Relaxed structures from a DFT study of these cases:
- an N vacancy with added H near the interface of Al2O3 on GaN(0001)
- an N vacancy near the interface of Al2O3 on GaN(0001)

They can include metastable forms and reference structures, such as a clean host or a free molecule. Learned potentials proposed many of the starting structures, and made any amorphous part.

A periodic cell (Al52Ga75H5N74O79, charge -2), relaxed in r2SCAN:
285
Lattice="11.4785 0 0 -0.4415 11.47 0 -0.3313 -0.3754 23.6772" pbc="T T T"
N 0.795 10.125 0.038
N 8.686 2.541 0.132
N 2.503 4.025 0.087
N 6.538 0.159 0.246
N 0.303 1.72 0.216
N 10.919 4.823 0.159
N 4.726 6.278 0.162
N 6.963 8.474 0.193
N 3.905 9.378 0.204
N 1.674 7.085 0.278
N 10.077 7.906 0.312
N 9.131 10.919 0.304
Ga 5.154 1.49 0.645
Ga 7.221 3.991 0.632
Ga 2.139 2.215 0.703
Ga 4.317 4.487 0.738
Ga 2.544 10.646 0.749
Ga 10.424 3.058 0.796
Ga 1.197 5.265 0.819
Ga 3.492 7.574 0.823
Ga 0.35 8.395 0.85
Ga 5.69 9.788 0.839
Ga 10.95 11.36 0.804
Ga 8.284 0.799 0.855
Ga 9.43 6.091 0.852
Ga 6.701 6.524 0.898
Ga 8.669 9.084 0.904
N 5.19 1.466 2.654
N 2.113 2.216 2.681
N 7.416 3.746 2.739
N 4.314 4.501 2.717
N 2.549 10.641 2.719
N 8.291 0.714 2.79
N 10.505 2.993 2.753
N 1.237 5.278 2.764
N 3.44 7.576 2.771
N 0.366 8.358 2.793
N 8.727 9.11 2.836
N 5.655 9.872 2.78
N 10.956 11.392 2.753
N 9.65 6.049 2.852
N 6.525 6.82 2.863
Ga 3.442 0.958 3.337
Ga 5.661 3.239 3.333
Ga 6.51 0.208 3.362
Ga 0.353 1.717 3.363
Ga 8.727 2.507 3.391
Ga 2.56 3.991 3.361
Ga 10.952 4.77 3.414
Ga 7.859 5.517 3.402
Ga 4.764 6.283 3.379
Ga 1.676 7.06 3.403
Ga 10.072 7.829 3.422
Ga 6.961 8.59 3.439
Ga 3.876 9.368 3.375
Ga 0.803 10.136 3.41
Ga 9.177 10.903 3.401
N 6.52 0.196 5.326
N 3.431 0.947 5.309
N 0.354 1.701 5.332
N 5.645 3.234 5.313
N 2.546 3.992 5.333
N 4.753 6.296 5.346
N 3.871 9.366 5.338
N 8.751 2.475 5.364
N 10.955 4.752 5.381
N 7.857 5.527 5.371
N 1.666 7.053 5.362
N 10.069 7.831 5.382
N 6.972 8.611 5.392
N 0.79 10.12 5.362
N 9.187 10.895 5.362
Ga 4.319 4.505 5.938
Ga 11.392 -0.073 5.997
Ga 8.291 0.691 5.973
Ga 5.191 1.46 5.952
Ga 2.109 2.21 5.975
Ga 10.516 2.969 5.996
Ga 7.411 3.745 5.965
Ga 1.233 5.268 5.999
Ga 9.622 6.036 5.979
Ga 6.532 6.808 5.959
Ga 3.433 7.576 5.963
Ga 0.352 8.334 6.001
Ga 8.75 9.11 5.997
Ga 5.636 9.887 5.971
Ga 2.551 10.641 5.975
N 8.291 0.673 7.936
N 5.177 1.455 7.908
N 2.099 2.203 7.946
N 7.414 3.742 7.928
N 4.317 4.514 7.891
N 9.612 6.027 7.941
N 6.541 6.823 7.917
N 3.427 7.581 7.919
N 5.631 9.893 7.925
N 2.534 10.634 7.932
N -0.075 -0.092 7.96
N 10.521 2.955 7.965
N 1.222 5.265 7.98
N 0.351 8.318 7.96
N 8.766 9.099 7.953
Ga 5.635 3.236 8.517
Ga 2.574 3.982 8.547
Ga 4.77 6.306 8.496
Ga 6.975 8.625 8.527
Ga 3.865 9.37 8.545
Ga 6.511 0.211 8.57
Ga 3.426 0.934 8.583
Ga 0.35 1.671 8.632
Ga 8.739 2.455 8.552
Ga 10.908 4.753 8.589
Ga 7.844 5.535 8.564
Ga 1.68 7.061 8.586
Ga 10.068 7.794 8.595
Ga 0.791 10.089 8.616
Ga 9.194 10.887 8.591
N 4.779 6.323 10.424
N 6.484 0.259 10.524
N 3.4 0.921 10.542
N 8.741 2.454 10.496
N 5.627 3.251 10.452
N 2.603 3.974 10.511
N 7.812 5.536 10.536
N 6.983 8.674 10.465
N 3.855 9.378 10.487
N 9.215 10.89 10.541
N 0.342 1.631 10.63
N 10.875 4.745 10.57
N 1.699 7.029 10.576
N 10.068 7.755 10.553
N 0.799 10.018 10.582
Ga 1.226 5.214 11.008
Ga 10.479 2.927 11.149
Ga 7.391 3.72 11.055
Ga 4.376 4.561 11.075
Ga 6.508 6.875 11.078
Ga 3.489 7.593 11.091
Ga 8.77 9.111 11.098
Ga 5.627 9.932 11.079
Ga 8.279 0.672 11.19
Ga 5.135 1.521 11.184
Ga 2.12 2.208 11.185
Ga 2.536 10.607 11.203
Ga 9.535 6.022 11.282
Ga 0.338 8.236 11.259
Ga -0.511 11.267 11.304
H 8.311 0.614 12.724
O 1.112 5.01 12.839
O 6.574 7.391 12.846
O 7.31 3.346 12.878
O 4.789 4.785 12.921
O 3.887 7.526 12.893
O 9.065 8.959 12.928
O 5.317 10.026 12.893
O 4.746 1.94 12.972
O 1.845 2.429 13.02
O 10.409 2.986 13.093
O 9.03 6.131 13.144
O -0.257 10.683 13.097
O 2.542 10.808 13.081
O 0.218 7.832 13.165
Al 8.133 7.67 13.67
Al 5.609 3.305 13.756
Al 0.539 3.563 13.792
Al 5.289 8.414 13.816
Al 8.734 2.892 13.884
Al 4.046 6.082 13.91
Al 0.844 6.362 13.938
Al 4.135 10.933 13.97
Al 10.562 9.177 14.076
Al 1.132 11.094 14.297
Al 2.904 2.355 14.463
O 2.442 6.195 14.739
O 8.672 1.325 14.757
O -0.27 5.215 14.836
Al 9.351 5.736 14.92
O 6.961 8.634 14.855
O 5.572 0.473 15.023
O 4.138 3.579 14.983
O 4.246 9.442 14.985
O 5.076 6.875 15.072
O 9.646 7.633 15.097
O 3.107 0.692 15.171
O 0.451 0.757 15.168
O 6.661 2.963 15.23
O 8.961 4.027 15.161
O 0.707 9.585 15.228
O 9.444 10.244 15.214
O 1.419 3.103 15.328
Al 10.173 0.495 15.356
Al 7.051 1.172 15.615
O 7.52 5.948 15.662
Al 7.962 9.647 15.944
Al 6.499 7.33 16.134
Al 7.451 4.219 16.283
Al 4.534 0.839 16.515
Al 2.443 6.51 16.48
Al 0.659 1.978 16.617
Al -0.131 5.104 16.647
O 7.268 11.094 16.576
Al 4.32 3.948 16.713
Al 4.082 9.176 16.676
O 10.356 1.45 16.811
O 0.744 6.587 16.827
O 2.616 8.221 16.837
O 9.739 5.841 16.917
Al 0.965 9.033 16.885
Al 9.613 7.626 17.025
O 7.964 8.275 17.075
O 6.172 1.437 17.232
O 3.81 2.347 17.262
O 5.901 4.508 17.348
O 3.19 5.196 17.366
O 5.343 8.081 17.355
O 10.745 8.924 17.433
O 0.034 3.564 17.46
O 4 10.763 17.474
O 8.538 3.807 17.728
Al 9.584 2.445 18.009
Al 7.164 0.354 18.109
O 1.531 1.369 18.088
O 1.54 9.833 18.454
Al 9.085 5.357 18.627
O 8.52 1.189 18.748
Al 3.263 2.307 18.955
O 9.68 7.227 18.973
Al 5.066 7.692 19.071
Al 10.254 9.317 19.125
Al 1.528 -0.039 19.191
Al 5.825 4.652 19.184
O 2.114 3.688 19.294
O 10.751 5.008 19.322
O 4.601 6.032 19.331
O 5.918 10.782 19.281
O -0.644 11.029 19.301
Al 0.307 3.504 19.38
Al 2.903 5.323 19.365
O 1.66 6.657 19.428
O 3.741 8.829 19.416
O 8.661 10.12 19.358
Al 4.098 10.66 19.385
O 10.608 2.192 19.464
O 3.386 0.587 19.582
O 4.76 3.266 19.627
O 7.523 5.214 19.568
Al 9.865 0.521 19.71
Al 1.937 8.455 19.657
Al -0.212 6.682 19.813
O 6.51 8.052 19.94
Al 7.112 9.651 19.902
O 0.101 8.506 20.073
O 1.567 -0.294 21.117
O 6.746 2.162 21.251
O 0.537 3.683 21.288
O 3.038 5.141 21.274
O 3.962 10.629 21.332
O 9.29 0.632 21.425
O 9.098 3.796 21.355
O 5.766 4.825 21.37
Al 7.635 5.019 21.384
O 3.335 2.287 21.493
Al 5.219 2.951 21.526
O 10.755 6.307 21.53
O 2.032 8.651 21.473
Al 3.134 0.465 21.683
O 4.813 7.649 21.724
O 9.999 9.247 21.732
O 7.242 9.697 21.667
O 7.993 6.802 21.763
Al 0.457 9.59 21.78
Al 8.331 2.195 21.92
Al 2.22 3.663 21.885
Al 6.625 7.998 21.949
Al 10.606 4.523 21.976
Al 4.463 5.904 22.002
Al 3.656 9.009 22.033
Al 9.599 7.489 22.18
Al 8.748 10.474 22.168
H 6.248 -0.255 22.903
H -0.059 1.327 22.871
H 7.53 4.351 22.869
H 1.342 6.732 22.935
N 3.069 0.523 23.645
N 5.185 2.844 23.557

A periodic cell (Al52Ga75H5N74O79, charge -1, net moment 1 μB), relaxed in r2SCAN:
285
Lattice="11.4785 0 0 -0.4415 11.47 0 -0.3313 -0.3754 23.6772" pbc="T T T"
N 0.793 10.103 0.029
N 8.745 2.444 0.091
N 2.497 4.041 0.084
N 6.536 0.184 0.229
N 0.324 1.726 0.192
N 10.834 4.855 0.159
N 4.866 6.264 0.201
N 6.977 8.576 0.171
N 3.912 9.367 0.193
N 1.709 7.073 0.259
N 10.056 7.871 0.312
N 9.164 10.91 0.278
Ga 7.318 3.697 0.59
Ga 5.139 1.484 0.668
Ga 2.151 2.218 0.704
Ga 2.544 10.632 0.746
Ga 10.452 3.045 0.786
Ga 4.308 4.492 0.76
Ga 1.167 5.274 0.811
Ga 3.533 7.563 0.832
Ga 0.355 8.373 0.842
Ga 5.674 9.835 0.838
Ga 10.972 11.364 0.797
Ga 8.301 0.734 0.853
Ga 9.383 6.121 0.918
Ga 6.758 6.752 0.902
Ga 8.696 9.12 0.905
N 7.396 3.775 2.615
N 5.183 1.468 2.655
N 2.109 2.222 2.673
N 10.496 2.998 2.73
N 4.302 4.514 2.718
N 1.219 5.284 2.749
N 2.542 10.641 2.709
N 10.953 11.398 2.74
N 8.284 0.718 2.777
N 6.512 6.837 2.846
N 3.437 7.579 2.764
N 0.356 8.356 2.777
N 8.723 9.12 2.828
N 5.648 9.882 2.773
N 9.628 6.054 2.855
Ga 3.43 0.958 3.344
Ga 5.643 3.244 3.321
Ga 6.503 0.212 3.373
Ga 0.349 1.72 3.364
Ga 8.716 2.517 3.364
Ga 2.544 3.997 3.364
Ga 10.943 4.772 3.414
Ga 7.837 5.531 3.397
Ga 4.753 6.294 3.39
Ga 1.67 7.064 3.401
Ga 10.066 7.844 3.433
Ga 3.869 9.375 3.381
Ga 0.798 10.136 3.408
Ga 9.179 10.914 3.412
Ga 6.956 8.613 3.453
N 6.514 0.2 5.324
N 3.423 0.952 5.305
N 0.343 1.708 5.322
N 8.731 2.49 5.325
N 5.646 3.242 5.287
N 2.538 3.998 5.324
N 7.842 5.526 5.348
N 4.748 6.303 5.341
N 3.865 9.371 5.334
N 10.943 4.761 5.366
N 1.659 7.058 5.35
N 10.06 7.835 5.377
N 6.966 8.616 5.389
N 0.781 10.123 5.353
N 9.18 10.903 5.358
Ga 4.313 4.509 5.936
Ga 11.387 -0.068 6
Ga 8.282 0.702 5.973
Ga 5.184 1.467 5.951
Ga 2.1 2.216 5.976
Ga 10.502 2.976 5.987
Ga 7.4 3.75 5.973
Ga 1.225 5.274 6
Ga 9.609 6.039 5.981
Ga 6.524 6.814 5.967
Ga 3.425 7.582 5.967
Ga 0.346 8.338 6.005
Ga 8.744 9.118 6.005
Ga 5.627 9.893 5.981
Ga 2.542 10.645 5.98
N 8.283 0.681 7.93
N 5.17 1.463 7.902
N 2.09 2.208 7.94
N 10.508 2.961 7.949
N 7.404 3.747 7.925
N 4.312 4.518 7.883
N 9.602 6.032 7.934
N 6.535 6.828 7.915
N 3.42 7.585 7.916
N 5.624 9.9 7.929
N 2.526 10.637 7.93
N -0.084 -0.088 7.955
N 1.213 5.271 7.971
N 0.344 8.322 7.957
N 8.759 9.106 7.952
Ga 5.626 3.24 8.524
Ga 2.567 3.987 8.544
Ga 4.762 6.31 8.497
Ga 6.969 8.631 8.533
Ga 6.502 0.22 8.577
Ga 3.418 0.939 8.582
Ga 0.339 1.677 8.626
Ga 8.731 2.461 8.555
Ga 10.9 4.756 8.586
Ga 7.836 5.539 8.569
Ga 1.673 7.064 8.589
Ga 10.061 7.798 8.597
Ga 3.857 9.373 8.55
Ga 0.783 10.094 8.619
Ga 9.187 10.895 8.594
N 4.774 6.328 10.422
N 6.471 0.268 10.534
N 3.393 0.923 10.541
N 8.735 2.458 10.495
N 5.62 3.252 10.458
N 2.599 3.978 10.505
N 7.805 5.539 10.537
N 6.978 8.678 10.468
N 3.849 9.38 10.49
N 9.207 10.896 10.544
N 0.331 1.633 10.62
N 10.871 4.747 10.567
N 1.694 7.032 10.576
N 10.061 7.759 10.553
N 0.791 10.022 10.584
Ga 1.222 5.215 11.006
Ga 10.475 2.931 11.147
Ga 7.387 3.723 11.057
Ga 4.37 4.568 11.075
Ga 6.502 6.878 11.078
Ga 3.483 7.595 11.097
Ga 8.766 9.116 11.1
Ga 5.62 9.935 11.08
Ga 8.272 0.679 11.194
Ga 5.115 1.53 11.197
Ga 2.108 2.211 11.168
Ga 2.528 10.608 11.203
Ga 9.531 6.024 11.279
Ga 0.333 8.238 11.258
Ga -0.517 11.273 11.306
H 8.307 0.629 12.729
O 1.123 5.005 12.84
O 6.571 7.39 12.848
O 7.31 3.34 12.881
O 4.802 4.801 12.916
O 3.883 7.524 12.901
O 9.066 8.963 12.933
O 5.317 10.018 12.897
O 4.69 1.984 12.992
O 1.837 2.413 13.004
O 10.416 2.985 13.094
O 9.026 6.133 13.145
O -0.256 10.69 13.105
O 2.546 10.807 13.084
O 0.218 7.834 13.167
Al 8.133 7.671 13.664
Al 5.615 3.329 13.754
Al 0.557 3.549 13.782
Al 5.29 8.406 13.814
Al 8.744 2.889 13.88
Al 4.045 6.077 13.916
Al 0.851 6.362 13.93
Al 4.134 10.912 13.973
Al 10.568 9.18 14.073
Al 1.138 11.095 14.299
Al 2.956 2.346 14.4
O 8.684 1.329 14.77
O -0.268 5.228 14.837
O 2.441 6.195 14.751
Al 9.358 5.735 14.91
O 6.966 8.628 14.86
O 5.578 0.469 15.007
O 4.14 3.608 14.976
O 4.25 9.431 14.993
O 5.077 6.868 15.083
O 9.649 7.63 15.102
O 3.12 0.695 15.169
O 0.466 0.752 15.188
O 6.66 2.962 15.229
O 8.965 4.027 15.16
O 0.723 9.582 15.232
O 9.456 10.245 15.226
O 1.443 3.099 15.314
Al 10.187 0.498 15.366
Al 7.054 1.171 15.602
O 7.531 5.947 15.675
Al 7.97 9.644 15.939
Al 6.504 7.327 16.133
Al 7.457 4.217 16.271
Al 4.535 0.836 16.497
Al 2.448 6.502 16.491
Al 0.686 1.991 16.609
Al -0.118 5.107 16.636
O 7.267 11.088 16.569
Al 4.313 3.951 16.7
Al 4.092 9.17 16.681
O 10.375 1.466 16.821
O 9.752 5.838 16.936
O 0.754 6.584 16.857
O 2.63 8.211 16.861
Al 0.98 9.025 16.883
Al 9.618 7.624 17.009
O 7.974 8.281 17.085
O 6.168 1.433 17.223
O 3.814 2.349 17.253
O 5.897 4.505 17.333
O 3.189 5.188 17.395
O 5.354 8.076 17.367
O 10.762 8.906 17.435
O 0.073 3.583 17.477
O 4.003 10.762 17.478
O 8.532 3.808 17.732
Al 9.568 2.441 18.006
Al 7.156 0.345 18.091
O 1.547 1.391 18.116
O 1.557 9.831 18.462
Al 9.084 5.359 18.627
O 8.511 1.179 18.743
Al 3.246 2.295 18.928
O 9.681 7.223 18.995
Al 5.827 4.633 19.144
Al 5.079 7.678 19.074
Al 10.27 9.303 19.114
Al 1.541 -0.043 19.195
O 5.927 10.767 19.273
O -0.628 11.021 19.29
Al 0.304 3.496 19.378
O 2.122 3.679 19.359
O 10.724 4.986 19.375
Al 2.915 5.318 19.377
O 4.618 6.017 19.355
O 3.758 8.817 19.436
O 8.681 10.114 19.352
Al 4.105 10.655 19.38
O 10.586 2.198 19.472
O 1.664 6.641 19.452
O 3.395 0.593 19.603
O 4.763 3.259 19.631
O 7.512 5.198 19.576
Al 9.872 0.501 19.676
Al 1.948 8.443 19.653
Al -0.209 6.674 19.816
Al 7.128 9.637 19.873
O 6.527 8.034 19.953
O 0.113 8.502 20.076
O 1.574 -0.3 21.124
O 6.739 2.145 21.289
O 0.519 3.667 21.318
O 3.056 5.149 21.313
O 3.977 10.625 21.334
O 9.309 0.613 21.396
O 9.028 3.818 21.439
O 5.774 4.79 21.41
Al 7.594 4.995 21.381
O 3.373 2.29 21.543
Al 5.206 2.942 21.513
O 10.757 6.309 21.542
O 2.042 8.642 21.471
O 7.262 9.694 21.64
Al 3.147 0.459 21.678
O 4.827 7.635 21.741
O 10.003 9.218 21.734
O 7.976 6.745 21.822
Al 0.469 9.574 21.769
Al 8.35 2.134 21.88
Al 2.221 3.662 21.874
Al 6.632 8.009 21.929
Al 10.591 4.532 21.964
Al 4.495 5.893 22.021
Al 3.666 9.003 22.02
Al 8.767 10.458 22.142
Al 9.594 7.478 22.176
H -0.032 1.329 22.848
H 6.236 -0.233 22.885
H 1.375 6.729 22.915
H 7.39 4.319 23.001
N 3.075 0.518 23.645
N 5.212 2.863 23.61

A periodic cell (Al52Ga75H5N74O79), relaxed in r2SCAN:
285
Lattice="11.4785 0 0 -0.4415 11.47 0 -0.3313 -0.3754 23.6772" pbc="T T T"
N 0.793 10.103 0.036
N 8.751 2.432 0.095
N 2.497 4.042 0.089
N 6.534 0.185 0.234
N 0.325 1.726 0.198
N 10.83 4.856 0.165
N 4.875 6.263 0.211
N 6.978 8.585 0.173
N 3.911 9.365 0.196
N 1.712 7.072 0.264
N 10.058 7.871 0.318
N 9.166 10.908 0.281
Ga 7.317 3.665 0.587
Ga 5.134 1.479 0.673
Ga 2.151 2.219 0.705
Ga 2.543 10.629 0.747
Ga 10.452 3.046 0.787
Ga 4.307 4.492 0.764
Ga 1.165 5.273 0.812
Ga 3.537 7.561 0.834
Ga 0.357 8.372 0.844
Ga 5.672 9.836 0.838
Ga 10.972 11.364 0.798
Ga 8.302 0.726 0.854
Ga 9.379 6.127 0.925
Ga 6.767 6.77 0.902
Ga 8.699 9.12 0.906
N 7.397 3.774 2.61
N 5.183 1.466 2.662
N 2.11 2.222 2.676
N 10.498 2.998 2.733
N 4.301 4.513 2.723
N 2.543 10.641 2.712
N 10.955 11.397 2.742
N 8.285 0.717 2.78
N 1.221 5.283 2.751
N 6.513 6.835 2.846
N 3.437 7.578 2.767
N 0.358 8.355 2.78
N 8.725 9.121 2.83
N 5.648 9.881 2.774
N 9.63 6.053 2.861
Ga 3.43 0.957 3.345
Ga 5.643 3.244 3.319
Ga 6.504 0.21 3.373
Ga 0.35 1.719 3.363
Ga 8.718 2.517 3.36
Ga 2.544 3.996 3.364
Ga 10.945 4.772 3.415
Ga 7.839 5.531 3.393
Ga 4.754 6.294 3.389
Ga 1.671 7.063 3.401
Ga 10.068 7.844 3.434
Ga 3.87 9.374 3.381
Ga 0.799 10.136 3.409
Ga 9.181 10.914 3.412
Ga 6.957 8.613 3.452
N 6.516 0.2 5.322
N 3.423 0.953 5.305
N 0.344 1.708 5.321
N 8.732 2.491 5.321
N 5.648 3.242 5.284
N 2.539 3.998 5.324
N 7.844 5.525 5.344
N 4.75 6.303 5.34
N 3.866 9.371 5.333
N 10.946 4.76 5.367
N 1.661 7.057 5.351
N 10.062 7.836 5.377
N 6.968 8.616 5.387
N 0.784 10.123 5.353
N 9.183 10.904 5.357
Ga 5.185 1.467 5.948
Ga 4.315 4.51 5.933
Ga 11.391 -0.068 6
Ga 8.285 0.702 5.968
Ga 2.101 2.216 5.976
Ga 10.504 2.976 5.985
Ga 7.403 3.751 5.969
Ga 1.227 5.274 6
Ga 9.611 6.04 5.977
Ga 6.526 6.813 5.963
Ga 3.427 7.582 5.966
Ga 0.348 8.339 6.004
Ga 8.746 9.118 6.003
Ga 5.629 9.892 5.978
Ga 2.544 10.645 5.979
N 8.289 0.682 7.922
N 5.173 1.462 7.896
N 2.093 2.208 7.937
N 10.514 2.96 7.946
N 7.41 3.747 7.917
N 4.314 4.517 7.878
N 9.605 6.032 7.929
N 6.539 6.827 7.909
N 3.423 7.585 7.912
N 8.763 9.106 7.948
N 5.628 9.898 7.922
N 2.53 10.638 7.927
N -0.078 -0.087 7.954
N 1.217 5.27 7.97
N 0.348 8.322 7.955
Ga 5.63 3.24 8.517
Ga 2.571 3.987 8.543
Ga 4.766 6.309 8.494
Ga 6.973 8.63 8.528
Ga 3.86 9.374 8.548
Ga 6.508 0.218 8.567
Ga 3.422 0.939 8.581
Ga 0.344 1.677 8.628
Ga 8.735 2.461 8.552
Ga 10.902 4.757 8.583
Ga 7.84 5.539 8.565
Ga 1.677 7.065 8.586
Ga 10.064 7.798 8.594
Ga 0.787 10.094 8.619
Ga 9.191 10.895 8.591
N 5.626 3.255 10.445
N 4.777 6.327 10.417
N 6.482 0.263 10.517
N 3.397 0.926 10.535
N 8.74 2.46 10.488
N 2.601 3.98 10.502
N 7.81 5.539 10.529
N 10.066 7.76 10.547
N 6.983 8.676 10.461
N 3.852 9.382 10.485
N 9.212 10.897 10.538
N 0.34 1.637 10.62
N 10.875 4.749 10.559
N 1.697 7.034 10.569
N 0.796 10.024 10.581
Ga 1.225 5.219 11.003
Ga 10.477 2.933 11.144
Ga 7.39 3.724 11.053
Ga 4.374 4.565 11.071
Ga 6.506 6.877 11.076
Ga 3.488 7.596 11.091
Ga 8.77 9.117 11.098
Ga 5.627 9.935 11.074
Ga 8.276 0.679 11.189
Ga 5.132 1.525 11.18
Ga 2.118 2.213 11.18
Ga 2.534 10.612 11.204
Ga 9.534 6.025 11.275
Ga 0.337 8.24 11.255
Ga -0.513 11.274 11.306
H 8.311 0.629 12.723
O 1.117 5.017 12.834
O 6.577 7.39 12.843
O 7.314 3.348 12.873
O 4.792 4.788 12.912
O 3.888 7.522 12.892
O 9.072 8.965 12.927
O 5.324 10.02 12.887
O 4.74 1.947 12.966
O 1.838 2.43 13.015
O 10.411 2.992 13.084
O 9.034 6.134 13.134
O -0.252 10.699 13.101
O 2.548 10.814 13.081
O 0.224 7.841 13.159
Al 5.611 3.309 13.745
Al 8.139 7.673 13.662
Al 0.54 3.57 13.784
Al 5.293 8.408 13.81
Al 8.738 2.89 13.878
Al 4.048 6.078 13.909
Al 0.853 6.371 13.931
Al 4.144 10.921 13.959
Al 10.571 9.187 14.072
Al 1.14 11.101 14.305
Al 2.903 2.358 14.452
O 2.446 6.193 14.746
O 8.68 1.328 14.764
O -0.267 5.226 14.83
Al 9.358 5.734 14.905
O 6.967 8.629 14.854
O 5.57 0.469 15.014
O 4.132 3.586 14.972
O 4.252 9.436 14.982
O 5.08 6.869 15.075
O 9.65 7.628 15.095
O 3.101 0.701 15.177
O 0.458 0.755 15.195
O 6.661 2.962 15.22
O 8.969 4.026 15.158
O 0.72 9.584 15.228
O 9.454 10.245 15.223
O 1.413 3.111 15.327
Al 10.179 0.499 15.371
Al 7.049 1.171 15.602
O 7.534 5.949 15.665
Al 7.967 9.646 15.938
Al 6.505 7.328 16.128
Al 7.457 4.218 16.263
Al 4.529 0.836 16.5
Al 2.452 6.503 16.487
Al 0.666 1.991 16.624
Al -0.116 5.104 16.632
O 7.265 11.091 16.57
Al 4.311 3.948 16.695
Al 4.093 9.172 16.672
O 10.361 1.467 16.829
O 0.756 6.585 16.843
O 9.755 5.837 16.934
O 2.632 8.212 16.856
Al 0.98 9.024 16.881
Al 9.618 7.623 17.004
O 7.973 8.28 17.08
O 6.163 1.438 17.223
O 3.806 2.349 17.254
O 5.894 4.506 17.322
O 3.188 5.185 17.393
O 5.353 8.076 17.363
O 10.762 8.904 17.433
O 0.068 3.587 17.488
O 3.998 10.761 17.478
O 8.524 3.812 17.731
Al 9.552 2.441 18.015
Al 7.147 0.346 18.092
O 1.54 1.395 18.126
O 1.555 9.829 18.465
Al 9.081 5.361 18.626
O 8.5 1.178 18.754
Al 3.238 2.295 18.929
O 9.678 7.222 18.996
Al 5.824 4.63 19.13
Al 5.077 7.677 19.07
Al 10.269 9.303 19.11
Al 1.538 -0.045 19.198
O 5.922 10.765 19.274
O -0.63 11.021 19.292
Al 0.297 3.495 19.384
O 2.118 3.679 19.374
O 10.712 4.983 19.393
Al 2.912 5.319 19.379
O 4.619 6.013 19.358
O 3.755 8.813 19.445
O 8.681 10.112 19.358
Al 4.1 10.652 19.379
O 10.574 2.2 19.48
O 1.658 6.638 19.453
O 3.391 0.592 19.608
O 4.764 3.259 19.633
O 7.505 5.197 19.577
Al 9.867 0.498 19.677
Al 1.944 8.441 19.655
Al -0.215 6.674 19.821
Al 7.125 9.638 19.874
O 6.522 8.034 19.957
O 0.108 8.502 20.081
O 1.569 -0.299 21.132
O 6.733 2.138 21.308
O 0.512 3.662 21.329
O 3.056 5.152 21.322
O 3.973 10.625 21.341
O 9.311 0.612 21.402
O 5.775 4.784 21.431
Al 7.586 5 21.379
Al 5.202 2.94 21.512
O 9.009 3.825 21.465
O 2.037 8.638 21.477
O 3.375 2.29 21.553
O 10.757 6.311 21.551
O 7.261 9.694 21.642
Al 3.145 0.458 21.678
O 10.004 9.217 21.745
O 7.974 6.742 21.832
O 4.826 7.633 21.752
Al 0.466 9.572 21.77
Al 8.348 2.127 21.883
Al 2.219 3.663 21.873
Al 6.629 8.012 21.927
Al 10.585 4.535 21.966
Al 4.496 5.892 22.027
Al 3.663 9 22.018
Al 8.766 10.457 22.142
Al 9.593 7.479 22.18
H 6.232 -0.231 22.891
H -0.032 1.33 22.854
H 1.378 6.729 22.921
H 7.363 4.321 23.045
N 5.205 2.854 23.626
N 3.072 0.516 23.653
